Calculated properties

formula & symmetry & theory & mean Bader basin volume (Ti) [Å³] & mean Bader basin volume (V) [Å³] & mean Bader basin volume (Mo) [Å³] \\
\hline
TiVMo2 & F-43m & r2SCAN & 10.5 & 12.4 & 19.2 \\